Q: What does PET-OMAD-S (machine-learned potential) give for a silver-for-platinum substitution in orthorhombic Pt2Cu5Ge (space group Pbam) (1 in 8)?
A: The substitution energy E_sub is 1.15 eV.